Computed values

At the DFT-PBEsol level, AgAuMn2As2 [P-4m2] shows a mean density of states in a window of roughly ±0.2 eV centred on EF of 0.459 states/eV per atom, a spin polarisation near the Fermi level of -14.57 % and a largest on-site spin moment of 3.483 Bohr magnetons.

According to PET-MAD-S 1.6 (machine-learned potential), ZrWTe8 [P422] has a bulk modulus K of 29 GPa.

At the r²SCAN+D3(BJ) level, Na3NbO8 [I-42m, No. 121] (remark: doubtful: it includes the strain energy of another functional's geometry) shows a formation energy from the elements of -1.5 eV/atom.

At the LDA+U level, CeCdCuO4 [I4mm, No. 107] shows a mean density of states in a window of roughly ±0.2 eV centred on EF of 0.153 states/eV per atom.

At the DFT-r2SCAN level, L12 PtAu3 (+1% uniaxial strain along [111], other dimensions held) (remark: doubtful) shows an energy difference ΔE with respect to the unstrained lattice of 1.151 meV/atom.

According to DFT-PBE, OsAgS3 [R3c, No. 161] (-2% biaxial strain in the (0001) plane) has a V/N of 18 A^3/atom.

At the PBE+U level, PbTi2VO7 [P21/m] shows a net spin moment of 0.1 μ_B/atom.

At the DFT-PBEsol level, CrCS [Pmn21, No. 31] (-0.5% uniaxial strain along [001]) shows a V/N of 11 A^3/atom.

At the EAM (force field) level, TiCu [R-3m, No. 166] (remark: doubtful: it relaxed to a cell whose proportions differ from the given one's by over 8%) shows a C44 of 32.59 GPa.

At the PBEsol+D3(BJ) level, AlB3N4 [Imm2, No. 44] (at 3 GPa) (remark: doubtful) shows a directionally averaged hole effective mass (harmonic mean) of 1.109 m_0.

According to PET-OMat-S (machine-learned potential), Cd2Hg2S3Te [P3m1, No. 156] has a bulk modulus K of 44 GPa.

According to DFT-PBEsol, Li4Mn3NiO8 [R-3m, No. 166] (remark: not the ground state; doubtful) has a net spin moment of 0.6 μ_B/atom.

At the DFT-r2SCAN level, LiCdAuSn [F-43m, No. 216] shows a V/N of 19 A^3/atom.

At the PBE+D3(BJ) level, TiS2 [P-3m1, No. 164] (-1.2% uniaxial strain along [1-100]) shows a mean density of states in a window of roughly ±0.2 eV centred on EF of 0.185 states/eV per atom, a mean carrier speed at the Fermi energy of 3.464 10⁵ m/s, an energy difference ΔE with respect to the unstrained lattice of 1.129 meV/atom and a uniaxial tensile stress (negative in compression) of -1.682 GPa.

At the MACE-MPA-0 (machine-learned potential) level, Mg2CdZn2Se5 [Imm2, No. 44] (remark: without LO-TO splitting) shows a top zone-centre optical mode of 300 cm^-1.

At the PET-OMat-S (machine-learned potential) level, TaTi3C4 [P-43m] shows a formation energy from the elements of -0.2 eV/atom.